Computed values

Formula & Case & Theory & Remark & Result \\
\hline
Si adatom on (111)-oriented L12 Ni₃Si with a mixed Ni/Si outermost layer & surface reconstruction not considered & GGA-PBEsol & the same calculation in r2SCAN missed its lab check on pure metals' adatoms & migration barrier 0.60 eV; activation energy of diffusion, formation plus migration (stoichiometric crystal at 300 °C) 1.69 eV \\
ZrCl₄ on amorphous SiO₂ with 4.1 OH/nm² & 0.69 intact molecules per nm² & RPA+rSE@PBEsol//r²SCAN+rVV10 & not checked against measurements; distant slab atoms move, so it may depend on the cell's size; one small patch, and a learned potential made the glass; the surface is metastable, as it has a lower form & adsorption energy (negative if bound) -1.31 eV \\